Computed values

Compound, Space group, System, Method, Calculated bandgap [eV]
Ag3SF2, "Immm, orthorhombic", "(010) surface, 9.8 Å thin film", DFT-HSE06, 0.00
NiPtPdTe6, "P312, trigonal", -, DFT-PBEsol, 0.00
MgSr4Ba5, "P4/mmm, tetragonal", "(101) surface, 17.2 Å thin film", DFT-HSE06, 0.00
Co2AsTe2, "P6_3/mmc, hexagonal", "2D form, 2-layer-thick film", HSE03, 0.00
AlGa3P2Sb2, "R3m, rhombohedral", "(11-20) surface, 6.1 Å thin film", DFT-HSE06, 0.70
CuNiNb6, "I4/mmm, tetragonal", "(100) surface, 9.3 Å thin film", HISS, 0.00
BiLi2NaO4, "Fmmm, orthorhombic", -, DFT-r2SCAN, 1.43
AgSr8, "I4/mmm, tetragonal", "(001) surface, 8.8 Å thin film", DFT-HSE06, 0.00
Al7Ga5, "C2/m, monoclinic", "(100) surface, 6.6 Å thin film", r2SCAN+D4+SOC, 0.00
InScFr2Cl6, "Fm-3m, cubic", "(110) surface, 11.6 Å thin film", DFT-PBEsol, 2.07
Mg3Ag2Ga9, C2/m, "(100) surface, 12.0 Å film", DFT-HSE06, 0.00
Sn2ZnBeAs4, "I-4, tetragonal", -, HISS+SOC, 1.35
Pd3Ta, "Pmmn, orthorhombic", "(100) surface, 11.3 Å thin film", DFT-HSE06, 0.00
RuMn5Nb6, "Immm, orthorhombic", -, DFT-HSE06, 0.00
In3PSb2, P-3m1, -, HISS, 0.00
Al5NiCoTi4, "Pm, monoclinic", -, DFT-HSE06, 0.00
AlSrO3, "Pm-3m, cubic", -, WC, 0.00
Sn3FeCa, "I4mm, tetragonal", "(100) surface, 7.1 Å thin film", DFT-r2SCAN, 0.00
SnInSc4C2, "P-6m2, hexagonal", "(11-20) surface, 6.6 Å thin film", AM05, 0.00
Ir3MoTi4, "I4/mmm, tetragonal", "(100) surface, 4.4 Å thin film", DFT-PBEsol, 0.00
WNbTa2C3, "R3m, rhombohedral", -, HISS, 0.00
URhIn, P-62m, "(10-10) surface, 12.3 Å film", DFT-HSE06, 0.00
Pt2Mo2NbSi6, "Cm, monoclinic", -, LDA (VWN), 0.00
SrAu2SnS4, I222, "(100) surface, 9.7 Å film", DFT-r2SCAN, 1.84
wurtzite-derived Mg2SbN3, Cmc21, "(110) surface, 5.1 Å film", DFT-HSE06, 1.93
Bi2Ti, "Fddd, orthorhombic", "(100) surface, 7.2 Å thin film", DFT-HSE06, 0.00
TaLaCa2O6, "C2/m, monoclinic", -, r2SCAN+D3(BJ)-ATM, 3.95
MgCaLiNaBr6, "R3, rhombohedral", -, DFT-HSE06, 5.48
AlMo5, "C2/m, monoclinic", -, HISS, 0.00
RuCoGaGe, F-43m, -, PBEsol+SOC, 0.00
PbHfCa2O6, "P2_1/c, monoclinic", "(010) surface, 5.8 Å thin film", DFT-PBEsol, 1.62
MnCoPt2Ni2, P2/m, "(001) surface, 6.3 Å film", DFT-HSE06, 0.00